formula & symmetry & case & method & remark & result \\
\hline
aqueous [MoO$_{2}$(C$_{2}$HO$_{4}$)$_{2}$(H$_{2}$O)$_{2}$] complex & - & octahedral, singlet, ligand bound by 2 carboxyl O, protonated at carboxyl O ×2; ligand, in any protonation state: oxalate & ωB97M-V/SMD//B3LYP-D4 with 12 explicit outer waters & a species often fell apart among outer waters & summed IAO partial charge of the outer waters 0.39 e \\
H on the O sublattice at the 180° domain boundary on (100) in polar orthorhombic Hf$_{0.5}$Zr$_{0.5}$O$_{2}$ (Pca2_1, No. 29) & - & with the tetragonal pattern reversed and the polar layers in register, cations ordered in planes that alternate along c, charge +1, defect at (0.25, 0.75, 0.25) of the non-polar parent's cell, 3-fold O site, one defect per 51 Å² of wall & LDA on r²SCAN+rVV10 geometries & not checked against measurements; the two domains differ here, though by symmetry they shouldn't; uncorrected for its images' field, which can attract the wall & absolute domain-to-domain energy difference of the defect 0.071 eV \\
As(NMe2)3 adsorbed on hydroxylated α-Al2O3(0001), with 15.3 bridging OH per nm² & - & coverage 0.73 per nm², intact & r²SCAN+rVV10 & - & adsorption-induced deformation energy of the surface 0.02 eV; energy cost of distorting the adsorbate from its free geometry to its adsorbed geometry 0.05 eV; interaction energy between the distorted adsorbate and distorted surface -0.92 eV; nonlocal dispersion component of E$_{ads}$ -0.52 eV \\
monoclinic HfO2 & P21/c & Co on Hf's site, in its lowest form at each charge & DD-r²SCAN & not checked against measurements & double acceptor level (−1/−2) above E$_{v}$ 2.59 eV; shift per unit pressure of the (-1/-2) defect level measured from the valence band edge, E$_{T}$ − E$_{V}$ 31 meV/GPa; pressure coefficient of the (-1/-2) transition level relative to the conduction band, as depth below the CBM -23 meV/GPa \\
2 QL α-In$_{2}$Se$_{3}$ film (AbBcA BaCcB from bottom to top, four-coordinate sides on the outside) & - & under +1% biaxial strain, stacking listed bottom to top, anions in uppercase & r²SCAN+rVV10 & not checked against measurements & spacing of the atomic planes bounding the van der Waals gap 3.045 Å; out-of-plane potential difference (top minus bottom, in vacuum) 17.5 mV; rigid-layer shear (C) mode frequency 12.8 cm^-1; ω$_{LBM}$ (rigid layers) 21.5 cm^-1; average electrostatic potential at the top-layer atoms relative to the bottom-layer atoms 17.2 mV; areal density of electrons transferred from the bottom to the top layer -0.73 ×10¹² cm⁻² \\
Hf$_{0.5}$Zr$_{0.5}$O$_{2}$:Mn (Pca2₁, 3.12% cation-site substitution, 1.56% of O sites vacant for charge balance) & - & stress-free, one Zr$_{16}$Hf$_{15}$MnO$_{63}$ SQS, homogeneous ferroelectric reversal along the tetragonal-mediated path & r²SCAN+rVV10 & - & anion switching displacement relative to the cations (mean) 0.541 Å; path-averaged effective charge of an anion -1.96 e \\
an O vacancy near the interface of amorphous SiO2 on amorphous InGaZnO4 & - & 5.6 Å into the amorphous SiO2 from interface 1, at a site bonded to 2 Si & HSE06 & one site in one model; one charge is only metastable; not converged with the cell's size; this method missed its lab check; includes rebonding & Franck–Condon (vertical) transition level from charge +1 to +2, above E$_{v}$ of a-InGaZnO$_{4}$ 0.46 eV; relaxation energy after the vertical transition from charge +1 to +2 3.00 eV; 1D configuration coordinate offset ΔQ, charge states +2/+1 7.8 amu^½ Å \\
InGaZnO$_{4}$ in a low-density amorphous state at 4.75 g/cm³ & - & O atom (bonded to 2 In and 2 Zn; 3.78 Å from the defect) at an O vacancy holding one H (charge +1; as H on metal; the missing O was bonded to 2 In and 1 Ga; nearest metals Ga at 1.8 Å, In at 2.3 Å, In at 2.4 Å, Ga at 3.3 Å and Zn at 3.4 Å) & r²SCAN & such values missed their lab check; a learned potential made the glass & nuclear quadrupole coupling constant C_Q of ¹⁷O 4.34 MHz; quadrupolar asymmetry parameter η$_{Q}$ 0.33 \\
gaseous CHF2CN & - & name: difluoroacetonitrile & r²SCAN-D4//ωB97X-D3(BJ) & not checked against measurements; the ion is at best metastable & anion VDE (highly stretched anion) 2.49 eV \\
surface reaction CH$_{3}$CH$_{2}$C(O)CHCHCHCH(ads) + O(ads) → CH$_{3}$CH$_{2}$C(O)CHCHCHC(ads) + OH(ads) on Ru(0001) & - & - & RPBE//rev-vdW-DF2 & not checked against measurements & reaction energy with each species adsorbed separately 0.35 eV \\
amorphous 1:1:2 indium-gallium-zinc oxide & - & In atom (neighbours O at 2.09, 2.12, 2.14 and 2.20 Å; H at 1.85 Å; nearest metal Zn at 2.97 Å; 1.85 Å from the defect) at an O vacancy holding one H (charge +1; as H on metal; the missing O was bonded to 1 In, 1 Ga and 2 Zn; nearest metals Zn at 1.6 Å, In at 2.0 Å, Ga at 2.5 Å, Zn at 3.1 Å and Zn at 3.3 Å) & LAK ΔSCF on r²SCAN geometries & not checked against measurements; a learned potential made the glass; includes a lasting rearrangement of the glass; without the cell's charged background, about 0.2 eV higher per unit of positive charge & In 3d BE shift vs. mean In BE of the defect-free film 0.01 eV \\
Ru in place of one Si atom 3.5 Å below the Ni-terminated δ-Ni2Si(100) surface & - & axes b < a < c & rev-vdW-DF2 & this method missed its lab check on pure metals; the clean slab may be magnetic; metastable, as a structure with a displaced host atom lies lower & energy to replace one silicon atom with ruthenium using the elemental solids as reservoirs 3.15 eV \\
atomic Cl adsorbed on Si(100)-(2×1), with one Cl on each dimer atom & - & areal density of adsorbates: 0.85 nm⁻² & HSE06-D3//r²SCAN+rVV10 & not checked against measurements; a bond of the surface opens & binding energy to the surface (negative if bound) -1.60 eV; adsorption energy with respect to 1/2 Cl$_{2}$(g) -0.28 eV \\
nitrogen substituting for oxygen in amorphous gallium zinc oxide with Ga:Zn = 2:1 & - & at the position of a host O atom formerly bound to Ga (1.84 Å), Ga (1.86 Å) and Ga (1.89 Å) & DD-PBE0 & a learned potential made the glass; not checked against measurements, and a related check on crystals missed; one site in one model & transition level (+1/−1) below E$_{c}$ 1.81 eV; transition level (+1/−1) above E$_{v}$ 2.36 eV \\
the reaction RhCl* + H* → Rh* + HCl* on Al/Rh-terminated RhAl(110) & - & - & harmonic transition-state theory on r²SCAN+rVV10//rev-vdW-DF2 & the same calculation in rev-vdW-DF2 missed its lab check on barriers & log10 of the forward rate constant in s⁻¹ at 200 °C, per site at unit coverages -4.8; log10 of the forward rate constant in s⁻¹ at 300 °C, per site at unit coverages -1.5; log10 of the forward rate constant in s⁻¹ at 400 °C, per site at unit coverages 0.8; log10 of the reverse reaction rate per site in s⁻¹ at unit coverages and 300 °C 11.7 \\
near-interface oxygen vacancy in a-Al$_{2}$O$_{3}$/a-In$_{3}$GaZn$_{2}$O$_{8}$ & - & 0.6 Å deep in a-In$_{3}$GaZn$_{2}$O$_{8}$, measured from interface 2 & HSE06 & one site in one model; one charge is only metastable; the glass itself may hold the carrier; this method missed its lab check & thermodynamic charge-state transition energy (+1/0) measured from the valence band top of amorphous In$_{3}$GaZn$_{2}$O$_{8}$ 2.29 eV \\